tetragonal LaCePt8In2 (space group P-4m2) by HSE06 (remark: doubtful: it includes the strain energy of another functional's geometry) -> E_mix (ref. CePt4In and LaPt4In, both F-43m) 3.399 meV/atom